Computed values

According to a collision-limit estimate on ωB97M(2)//PBE0-D3(BJ), the gas-phase reaction Co(guan)3 → Co(guan)2 + guan (guan: N,N'-diisopropyl-2-dimethylamidoguanidinato) (remark: not checked against measurements; the functionals disagree widely; far from the other functionals; a ground state's spin is unsure) has an upper limit of log10 k∞ (k∞ in s⁻¹) at 200 °C of 0.7, an upper limit of log10 k∞ (k∞ in s⁻¹) at 300 °C of 4.7 and an upper limit of log10 k∞ (k∞ in s⁻¹) at 400 °C of 7.4. According to RPBE, substitutional W at the Al site of the Σ5 (310)[001] symmetric tilt grain boundary in CsCl-type RuAl (0.84 nm² per solute atom) (remark: not checked against measurements) has a change in ideal work of separation per segregant atom, Rice-Wang thermodynamic model, segregant at its most favourable site on either fracture surface (negative if embrittling) of -0.19 eV. According to ωB97M-V//ωB97X-D3(BJ), the gas-phase dissociation NH2Cl⁺ → NH2 + Cl⁺ (remark: not checked against measurements) has a dissociation energy D_0 of 6.07 eV. At the LAK level, C15 LaOs2 in Fd-3m (r2SCAN structure) shows a resistivity–mean free path product, constant-λ approximation of 10.6 ×10⁻¹⁶ Ω m². At the r2SCAN-D4//ωB97X-D3(BJ) level, gaseous Hf(NEt2)3 (name: tris(diethylamido)hafnium) (remark: not checked against measurements; more diffuse functions might bind the anion more) shows an EA_ad of -0.01 eV and a vertical detachment energy of the anion of 0.03 eV. At the r2SCAN ΔSCF level, a Ga atom (neighbours O at 1.86, 1.87 and 1.92 Å; H at 1.53 Å; nearest metal Ga at 2.94 Å; 1.53 Å from the defect) at interstitial H (charge -1; as H on metal; nearest metals Ga at 1.5 Å, Ga at 2.5 Å, In at 2.5 Å, Ga at 3.0 Å and Ga at 3.2 Å) in amorphous indium gallium oxide with an atomic In:Ga ratio of 1:5 (remark: not checked against measurements; a learned potential made the glass; usually not the lowest form at this charge; includes a lasting rearrangement of the glass; without the cell's charged background, about 0.2 eV higher per unit of positive charge) shows a Ga 2p chemical shift in binding energy, referenced to the average of all Ga sites in the defect-free film of -0.47 eV. According to ωB97M-V//ωB97X-D3(BJ), gaseous Hacac (name: acetylacetone (enol)) has a C 2p AO contribution to the ionized MO (vertical ionization) of 64 %, an O 2p AO contribution to the ionized MO (vertical ionization) of 31 % and an RMS radius of the orbital vacated by vertical ionization of 1.6 Å. According to r2SCAN+rVV10 with HSE06 band edges, an interstitial Ar atom in romarchite (SnO) (remark: a lower state may be missing; this method missed its lab check) has an only stable charge state q of 0.00 e.